- wurtzite gallium nitride, Sc-Fe pair (Sc_Ga–Fe_Ga), +1 charge state, S = 2, near-C1 symmetry: DD-PBE0 on HSE06 geometries sum of Fe atomic spin populations 3.61 electrons, sum of Ga atomic spin populations 0.13 electrons, sum of N atomic spin populations 0.26 electrons, sum of Sc atomic spin populations 0.00 electrons